Calculated properties

Within HSE06@PBE, Ga2AlPAs2 [P3m1] (biaxially strained by +0.75% in the (11-20) plane) is found to have a calculated lowest direct bandgap of 1.740 eV.
Within DFT-PBE, TiZr3O8 [I4/mmm] (at 6 GPa) is found to have a calculated lowest direct bandgap of 1.794 eV.
rutile (TiO2) (+1% (001) biaxial strain, out-of-plane dimension fixed) was studied in GW (G₀W₀@PBEsol), where its calculated lowest direct bandgap equals 3.251 eV. Experiment gives unstrained TiO2 (rutile, P42/mnm) a smallest direct gap of 3.2 eV.
ordered MoS0.25Se1.75 [P3m1] was studied in HSE06@PBE, where its calculated lowest direct bandgap equals 1.476 eV.
Within GW (G₀W₀@PBE), LiTaO3 [P4/mbm] is found to have a calculated lowest direct bandgap of 3.997 eV. In the lab, LiTaO3 (R3c) shows a smallest direct gap of 4.9 eV (298 K).
Within HSE06@PBE, ordered Zn0.5Hg0.5I2 [P-4m2] (biaxially strained by -2.4% in the (001) plane) is found to have a calculated lowest direct bandgap of 2.519 eV.
WO3 [Pm-3m] (-1% biaxial strain in the (001) plane) was studied in GW (G₀W₀@PBE), where its calculated lowest direct bandgap equals 2.249 eV. Experiment gives unstrained WO3 (P21/c) a smallest direct gap of 3.5 eV (direct optical gap, photoelectrochemical).
WMoSe2Te2 [P-6m2] (biaxially strained by +1% in the (0001) plane) was studied in DFT-PBE, where its calculated lowest direct bandgap equals 0.271 eV.